Calculated properties

Calculations on MoNi2 (space group P6/mmm) with LDA yield a near-Fermi-level density of states (DOS, window half-width ≈ 0.2 eV) of 0.901 states/eV per atom and a mean Fermi velocity ⟨vF⟩ of 3.881 10⁵ m/s.

Calculations on A15 Nb3Sb with LAK (remark: doubtful: the average over energy may be far from the value at the Fermi level itself, and can even change the other way) yield a near-Fermi-level density of states (DOS, window half-width ≈ 0.2 eV) of 0.414 states/eV per atom.